V3Ca2O8 [#12] (ion: H, by: interstitial, directions: 3) was studied in a learned potential (on structures that it relaxed and DFT didn't), where its Em (H_i, 3D, MLIP) equals 0.921 eV.

Within a learned potential (on structures that it relaxed and DFT didn't), perovskite VScO3 (ion: H, by: interstitial, directions: 3) is found to have an Em (H_i, 3D, MLIP) of 0.87 eV.